| formula | system | method | remark | distance from O to the nearest surface Co atom [angstrom] | distance from O to the farthest surface Co atom bonded to it [angstrom] | height h above the top non-H atom of the adsorbate-free slab [angstrom] |
|---|---|---|---|---|---|---|
| clean Co(0001) | O atom (bonded to 3 Co of the surface) of reacted N2O (split into N2 (on Co) and O (on Co)), adsorbate coverage of 1.19 per nm² | r2SCAN+rVV10 | other products may be lower | 1.85 | 1.86 | 1.2 |